Computed values

Q: What does hybrid DFT (HSE06) give for a near-interface Si vacancy in SiO2/Si0.75Ge0.25(110) with the Si0.75Ge0.25 strained to match Si (0.8 angstroms inside the Si0.75Ge0.25 from interface 1, at a site with 1 O and 3 Si bonds) (remark: one site in one model; includes a wider rearrangement of the stack; a charge may be bound only by the small cell; this method missed its lab check; includes rebonding)?
A: The Franck–Condon (vertical) charge transition level, -1 → 0, above the Si0.75Ge0.25 valence band edge is 0.12 eV, the Franck-Condon relaxation energy in charge state 0 after the vertical transition from -1 is 0.44 eV and the 1D configuration coordinate offset ΔQ, charge states 0/-1 is 12.0 amu^½ Å.

Task: estimate the hybrid DFT (HSE06) result for Fe on Si's site near the interface of pseudomorphic Si0.75Ge0.25 on Si(001) (2.1 Å into the Si0.75Ge0.25 from interface 1, at a site bonded to 4 Si) (remark: one site in one model; one charge is only metastable).
Answer: Franck–Condon (vertical) charge transition level, +1 → 0, above the Si0.75Ge0.25 valence band edge -0.09 eV, Franck-Condon relaxation energy in charge state 0 after the vertical transition from +1 0.02 eV and 1D configuration coordinate offset ΔQ, charge states +1/0 1.7 amu^½ Å